* BiIrP (space group P2_1/c, #14): r2SCAN root-mean-square displacement of iridium atoms along a at 298 K 0.055 angstrom, b-axis RMS displacement of Ir at 298 K 0.054 angstrom, rms displacement of Ir along c at 298 K 0.055 angstrom, root-mean-square displacement of bismuth atoms along a at 298 K 0.062 angstrom, b-axis RMS displacement of Bi at 298 K 0.060 angstrom, rms displacement of Bi along c at 298 K 0.063 angstrom
* N4TaTi4 (space group I4/m, #87): r2SCAN rms displacement of Ti along c at 298 K 0.055 angstrom, rms displacement of Ti perpendicular to c at 298 K 0.056 angstrom, rms displacement of Ta along c at 298 K 0.057 angstrom, rms displacement of Ta perpendicular to c at 298 K 0.048 angstrom, rms displacement of N along c at 298 K 0.059 angstrom, rms displacement of N perpendicular to c at 298 K 0.057 angstrom
* orthorhombic Cs2O4S: r2SCAN root-mean-square displacement of oxygen atoms along a at 298 K 0.163 angstrom, b-axis RMS displacement of O at 298 K 0.157 angstrom, rms displacement of O along c at 298 K 0.157 angstrom
* Sr2VS4 (space group Pnn2): r²SCAN+rVV10 root-mean-square displacement of strontium atoms along a at 298 K 0.141 angstrom, b-axis RMS displacement of Sr at 298 K 0.132 angstrom, rms displacement of Sr along c at 298 K 0.148 angstrom, root-mean-square displacement of vanadium atoms along a at 298 K 0.102 angstrom, b-axis RMS displacement of V at 298 K 0.105 angstrom, rms displacement of V along c at 298 K 0.100 angstrom
* urusovite (AlAsCuO5): r2SCAN root-mean-square displacement of arsenic atoms along a at 298 K 0.070 angstrom, b-axis RMS displacement of As at 298 K 0.069 angstrom, rms displacement of As along c at 298 K 0.082 angstrom, root-mean-square displacement of oxygen atoms along a at 298 K 0.102 angstrom, b-axis RMS displacement of O at 298 K 0.089 angstrom, rms displacement of O along c at 298 K 0.100 angstrom
* Ca2ZrTiSi2O10 (space group P-1): r2SCAN root-mean-square displacement of titanium atoms along a at 298 K 0.067 angstrom, b-axis RMS displacement of Ti at 298 K 0.065 angstrom, rms displacement of Ti along c at 298 K 0.063 angstrom, root-mean-square displacement of silicon atoms along a at 298 K 0.061 angstrom, b-axis RMS displacement of Si at 298 K 0.057 angstrom, rms displacement of Si along c at 298 K 0.072 angstrom
* clinoenstatite (MgSiO3) (space group P21/c): r2SCAN root-mean-square displacement of magnesium atoms along a at 298 K 0.074 angstrom, b-axis RMS displacement of Mg at 298 K 0.075 angstrom, rms displacement of Mg along c at 298 K 0.069 angstrom, root-mean-square displacement of silicon atoms along a at 298 K 0.056 angstrom, b-axis RMS displacement of Si at 298 K 0.062 angstrom, rms displacement of Si along c at 298 K 0.058 angstrom
* Ba2Se2SiTe2 (space group P2_1/m, #11): r²SCAN+rVV10 root-mean-square displacement of tellurium atoms along a at 298 K 0.130 angstrom, b-axis RMS displacement of Te at 298 K 0.146 angstrom, rms displacement of Te along c at 298 K 0.113 angstrom, root-mean-square displacement of selenium atoms along a at 298 K 0.126 angstrom, b-axis RMS displacement of Se at 298 K 0.102 angstrom, rms displacement of Se along c at 298 K 0.127 angstrom